Formula & Space group & Method & Result \\
\hline
Al1 Ba1 Ge1 H1 & P3m1 & r2SCAN & highest longitudinal piezoelectric constant e 0.28 C/m2; piezoelectric coefficient d$_{33}$ maximized over crystal orientation 3.0 pC/N; highest piezoelectric d constant for shear deformation 3.7 pC/N; hydrostatic d coefficient magnitude 5.7 pC/N; piezoelectric voltage constant g$_{33}$ maximized over crystal orientation 18.8 mV m/N; max. coupling kt² 0.7 % \\
Ge3 P4 & P$\bar{4}$3m & r2SCAN & highest longitudinal piezoelectric constant e 0.31 C/m2; piezoelectric coefficient d$_{33}$ maximized over crystal orientation 2.7 pC/N; highest piezoelectric d constant for shear deformation 4.6 pC/N; hydrostatic d coefficient magnitude 0.0 pC/N; piezoelectric voltage constant g$_{33}$ maximized over crystal orientation 19.0 mV m/N; max. coupling kt² 0.5 % \\
In4 P4 S1 Zn1 & R3m & r2SCAN+rVV10 and r2SCAN & highest longitudinal piezoelectric constant e 0.09 C/m2; piezoelectric coefficient d$_{33}$ maximized over crystal orientation 0.8 pC/N; highest piezoelectric d constant for shear deformation 0.9 pC/N; hydrostatic d coefficient magnitude 0.6 pC/N; piezoelectric voltage constant g$_{33}$ maximized over crystal orientation 7.4 mV m/N; max. coupling kt² 0.1 % \\
S8 Tl1 V5 & Cm & r2SCAN and HSE06 & highest longitudinal piezoelectric constant e 0.24 C/m2; piezoelectric coefficient d$_{33}$ maximized over crystal orientation 3.3 pC/N; highest piezoelectric d constant for shear deformation 8.0 pC/N; hydrostatic d coefficient magnitude 1.0 pC/N; piezoelectric voltage constant g$_{33}$ maximized over crystal orientation 18.9 mV m/N; max. coupling kt² 0.3 % \\
Ag4 Ge2 Hg1 S7 & Cc & r2SCAN & highest longitudinal piezoelectric constant e 0.59 C/m2; piezoelectric coefficient d$_{33}$ maximized over crystal orientation 17.4 pC/N; highest piezoelectric d constant for shear deformation 31.5 pC/N; hydrostatic d coefficient magnitude 7.2 pC/N; piezoelectric voltage constant g$_{33}$ maximized over crystal orientation 123 mV m/N; max. coupling kt² 3.0 % \\
MgZnSe2 & Cm & r2SCAN+rVV10 and r2SCAN & highest longitudinal piezoelectric constant e 0.19 C/m2; piezoelectric coefficient d$_{33}$ maximized over crystal orientation 3.2 pC/N; highest piezoelectric d constant for shear deformation 6.1 pC/N; hydrostatic d coefficient magnitude 0.0 pC/N; piezoelectric voltage constant g$_{33}$ maximized over crystal orientation 44.6 mV m/N; max. coupling kt² 0.5 % \\
Li2 Se4 Sn1 Zn1 & Pc & r2SCAN & highest longitudinal piezoelectric constant e 0.16 C/m2; piezoelectric coefficient d$_{33}$ maximized over crystal orientation 3.7 pC/N; highest piezoelectric d constant for shear deformation 7.8 pC/N; hydrostatic d coefficient magnitude 0.9 pC/N; piezoelectric voltage constant g$_{33}$ maximized over crystal orientation 50.3 mV m/N; max. coupling kt² 0.5 % \\
ordered Ba$_{0.5}$Sr$_{0.5}$As & P$\bar{6}$2m & r2SCAN+rVV10 and r2SCAN & highest longitudinal piezoelectric constant e 0.17 C/m2; piezoelectric coefficient d$_{33}$ maximized over crystal orientation 4.9 pC/N; highest piezoelectric d constant for shear deformation 9.8 pC/N; hydrostatic d coefficient magnitude 0.0 pC/N; piezoelectric voltage constant g$_{33}$ maximized over crystal orientation 53.3 mV m/N; max. coupling kt² 0.5 % \\
Al1 P1 Si1 & R3m & r2SCAN & highest longitudinal piezoelectric constant e 0.04 C/m2; piezoelectric coefficient d$_{33}$ maximized over crystal orientation 0.4 pC/N; highest piezoelectric d constant for shear deformation 0.9 pC/N; hydrostatic d coefficient magnitude 0.2 pC/N; piezoelectric voltage constant g$_{33}$ maximized over crystal orientation 4.5 mV m/N; max. coupling kt² 0.0 % \\
Fe3 H6 O14 P1 Pb1 S1 & R3m & r2SCAN+U and HSE06 & highest longitudinal piezoelectric constant e 0.45 C/m2; piezoelectric coefficient d$_{33}$ maximized over crystal orientation 4.6 pC/N; highest piezoelectric d constant for shear deformation 8.8 pC/N; hydrostatic d coefficient magnitude 2.4 pC/N; piezoelectric voltage constant g$_{33}$ maximized over crystal orientation 20.6 mV m/N; max. coupling kt² 0.6 % \\
ordered MoSe$_{0.5}$S$_{1.5}$ & P3m1 & r2SCAN+rVV10 and r2SCAN & highest longitudinal piezoelectric constant e 0.13 C/m2; piezoelectric coefficient d$_{33}$ maximized over crystal orientation 2.6 pC/N; highest piezoelectric d constant for shear deformation 2.0 pC/N; hydrostatic d coefficient magnitude 2.5 pC/N; piezoelectric voltage constant g$_{33}$ maximized over crystal orientation 48.0 mV m/N; max. coupling kt² 0.6 % \\
Zn3WN4 & Pmn21 & r2SCAN & highest longitudinal piezoelectric constant e 0.62 C/m2; piezoelectric coefficient d$_{33}$ maximized over crystal orientation 3.7 pC/N; highest piezoelectric d constant for shear deformation 5.1 pC/N; hydrostatic d coefficient magnitude 0.0 pC/N; piezoelectric voltage constant g$_{33}$ maximized over crystal orientation 29.4 mV m/N; max. coupling kt² 1.1 % \\
Mg1 O9 P3 & Cc & r2SCAN and HSE06 & highest longitudinal piezoelectric constant e 0.35 C/m2; piezoelectric coefficient d$_{33}$ maximized over crystal orientation 4.0 pC/N; highest piezoelectric d constant for shear deformation 10.1 pC/N; hydrostatic d coefficient magnitude 9.1 pC/N; piezoelectric voltage constant g$_{33}$ maximized over crystal orientation 39.1 mV m/N; max. coupling kt² 1.7 % \\
MgAl2TiO6 & R3 & r2SCAN & highest longitudinal piezoelectric constant e 0.73 C/m2; piezoelectric coefficient d$_{33}$ maximized over crystal orientation 3.0 pC/N; highest piezoelectric d constant for shear deformation 6.2 pC/N; hydrostatic d coefficient magnitude 1.6 pC/N; piezoelectric voltage constant g$_{33}$ maximized over crystal orientation 23.6 mV m/N; max. coupling kt² 1.1 % \\
silver fluorosulfonate & P2$_1$ & r2SCAN & highest longitudinal piezoelectric constant e 0.11 C/m2; hydrostatic d coefficient magnitude 1.2 pC/N; piezoelectric voltage constant g$_{33}$ maximized over crystal orientation 195 mV m/N; max. coupling kt² 0.8 %; maximum effective transverse piezoelectric stress constant of a clamped thin film 0.23 C/m2; (e$_{31}$,f²/ε)_max 0.93 GPa \\
As1 Na1 & P2$_1$2$_1$2$_1$ & r2SCAN & highest longitudinal piezoelectric constant e 0.01 C/m2; hydrostatic d coefficient magnitude 0.0 pC/N; max. coupling kt² 0.0 %; maximum effective transverse piezoelectric stress constant of a clamped thin film 0.24 C/m2; (e$_{31}$,f²/ε)_max 0.55 GPa \\